Computed values

WMnP2 (space group P63/mmc) / r2SCAN, by a search for non-collinear orders / net magnetisation with non-collinear spins allowed 0.00 μB per formula unit